formula & space group & functional & remark & ΔE$_{mix}$ vs. Im$\bar{3}$m W and Im$\bar{3}$m Ag [meV atom⁻¹] \\
\hline
cubic W$_{3}$Ag & Fm$\bar{3}$m & DFT (PBEsol) & doubtful: the cell and its end members may not have kept one structure & 662.2 \\
Ag3W & Fm-3m & DFT (r2SCAN) & doubtful: it includes the strain energy of another functional's geometry & 909.4 \\